* InGaZnO₄ (amorphous), In atom (neighbours O at 2.05, 2.07, 2.10, 2.28 and 2.48 Å; nearest metal Zn at 3.26 Å; 3.89 Å from the defect) at an O vacancy (charge +1; the missing O was bonded to 1 Ga and 3 Zn; nearest metals Zn at 1.8 Å, Zn at 1.9 Å, Zn at 2.6 Å, Ga at 3.0 Å and In at 3.4 Å): r2SCAN meta-GGA (remark: a learned potential made the glass; this form is never the stable one in HSE06) Ns↑ − Ns↓ in the atom's PAW sphere 0.002 electrons, p-orbital spin population in the atom's PAW sphere -0.001 electrons, d-projected spin population within the atomic PAW sphere 0.000 electrons